Computed values

| Formula | Space group | Case | Method | Theoretical band-gap energy [eV] | experiment |
|---|---|---|---|---|---|
| ordered Si0.5Ge0.5 | P-6m2, no. 187 | (0001) in-plane biaxial strain of +1.6%, no out-of-plane cell relaxation | PBE0 | 1.55 | Si0.5Ge0.5 (alloy, amorphous): optical gap 1.43 eV (film, hydrogenated a-Si,Ge:H, about 50 at.% Ge, magnetron sputtered, Tauc plot) |